formula & space group & case & theory & result \\
\hline
MnFeCo$_6$ & Cmmm & - & MEAM (force field) & shear modulus (Hill average) 72.61 GPa; Young's modulus (Hill average) 193.5 GPa; Poisson's ratio (Hill average) 0.333; longitudinal speed of sound in a polycrystal 5.811 km/s; transverse speed of sound in a polycrystal 2.911 km/s; elastic Debye temperature 433.9 K \\
Zr$_3$V & Cmcm & - & PET-OMat-S (machine-learned potential) & shear modulus (Hill average) 23.77 GPa; Young's modulus (Hill average) 65.51 GPa; Poisson's ratio (Hill average) 0.378; longitudinal speed of sound in a polycrystal 4.338 km/s; transverse speed of sound in a polycrystal 1.923 km/s; elastic Debye temperature 234.3 K \\
Sc4Bi3Se & Pm-3m & Immm order with 50% unlike pairs & SevenNet-0 (machine-learned potential) & shear modulus (Hill average) 22.83 GPa; Young's modulus (Hill average) 61.32 GPa; highest zone-centre vibration of the computed cell 180.8 cm⁻¹; energy relative to the Cmmm order 57.45 meV/atom; Poisson's ratio (Hill average) 0.343; longitudinal speed of sound in a polycrystal 3.660 km/s \\
TaMoNiAl & F$\bar{4}$3m & - & EAM (force field) & shear modulus (Hill average) 30.83 GPa; Young's modulus (Hill average) 85.14 GPa; elastic constant C11 135.5 GPa; elastic constant C12 110.7 GPa; elastic constant C44 55.70 GPa; Poisson's ratio (Hill average) 0.381 \\